Q: What does r²SCAN give for Ag12TeO7 in R-3, No. 148?
A: The cell volume per atom is 14.7 Å^3/atom.